## SiMe3Cl adsorbed on bare monoclinic HfO2(001), undissociated, 0.95 molecules/nm²
r2SCAN+rVV10 results
remark: the surface is metastable, as it has a lower form; at best metastable, as a reacted form is lower in r2SCAN+rVV10; a bond of the surface opens
shortest bond from adsorbate Cl to surface Hf: 2.62 Å
largest change in Si-Cl bond length on adsorption: 0.109 Å
largest change in Si-C bond length on adsorption: -0.020 Å